First-principles data

compound & symmetry & system & method & remark & result \\
\hline
(11$\bar{2}$0) AgLaPb surface & P6$_{3}$mc & t$_{film}$ = 7.3 Å & LDA & - & N(E) within ~0.2 eV of E$_{F}$ 0.547 states/eV per atom \\
Ge$_{2}$IrPd & Pmn2$_{1}$ & - & vdW-DF3-opt2 & - & N(E) within ~0.2 eV of E$_{F}$ 0.195 states/eV per atom \\
CoGa$_{3}$Zr$_{2}$ & - & film with its surfaces parallel to the (10$\bar{1}$0) planes, with a thickness of about 9 Å, orientation given in the ordered crystal's own axes & PBEsol & - & N(E) within ~0.2 eV of E$_{F}$ 0.904 states/eV per atom \\
Au$_{2}$BaInSn & I$\bar{4}$m2 & - & LDA & - & N(E) within ~0.2 eV of E$_{F}$ 0.473 states/eV per atom \\
AgSr$_{8}$ & I4/mmm & - & PBEsol & - & N(E) within ~0.2 eV of E$_{F}$ 1.019 states/eV per atom; polycrystalline shear modulus in the Voigt-Reuss-Hill approximation 7.94 GPa; E$_{Hill}$ 19.83 GPa; C$_{11}$ 16.16 GPa; C$_{12}$ 10.17 GPa; C$_{13}$ 11.21 GPa \\
CaPt2Ga2 & I4/mmm & (100) surface, 8.2 Å film & r2SCAN & - & N(E) within ~0.2 eV of E$_{F}$ 0.401 states/eV per atom \\
AlAuTa$_{2}$ & P4/mmm & - & WC & - & N(E) within ~0.2 eV of E$_{F}$ 0.530 states/eV per atom; mean carrier speed at the Fermi energy 4.119 10⁵ m/s \\
Pd5Ni & P4/mmm & - & LDA & - & N(E) within ~0.2 eV of E$_{F}$ 1.922 states/eV per atom; spin polarization near the Fermi level -32.12 %; largest on-site spin moment 0.833 μ_B \\
Ag2RhCl6 & R-3 & sheet, 2 layers & rVV10 & - & N(E) within ~0.2 eV of E$_{F}$ 1.236 states/eV per atom \\
(101) Ni$_{2}$PtSc$_{3}$ surface & P4/mmm & t$_{film}$ = 12.0 Å & HISS & - & N(E) within ~0.2 eV of E$_{F}$ 0.419 states/eV per atom \\
(100) IrPtSi$_{2}$Y surface & P4/nmm & t$_{film}$ = 6.1 Å & r2SCAN & - & N(E) within ~0.2 eV of E$_{F}$ 0.769 states/eV per atom \\
(110) Hf$_{3}$Pd$_{2}$Zr surface & P4mm & t$_{film}$ = 9.3 Å & rev-vdW-DF2 & - & N(E) within ~0.2 eV of E$_{F}$ 0.905 states/eV per atom \\
(10$\bar{1}$0) AgAl$_{4}$Ge$_{2}$La surface & R$\bar{3}$m & t$_{film}$ = 4.9 Å & LDA & - & N(E) within ~0.2 eV of E$_{F}$ 0.609 states/eV per atom \\
HfMgSc$_{2}$ & R$\bar{3}$m & - & HSE06 & - & N(E) within ~0.2 eV of E$_{F}$ 0.886 states/eV per atom; mean carrier speed at the Fermi energy 2.415 10⁵ m/s \\
(100) CGa$_{2}$La$_{2}$Ru$_{2}$ surface & C2/m & t$_{film}$ = 12.9 Å & HSE06 & - & N(E) within ~0.2 eV of E$_{F}$ 0.443 states/eV per atom \\
(100) AlCu$_{2}$LaMg surface & I$\bar{4}$m2 & t$_{film}$ = 4.1 Å & TM & doubtful & N(E) within ~0.2 eV of E$_{F}$ 0.967 states/eV per atom \\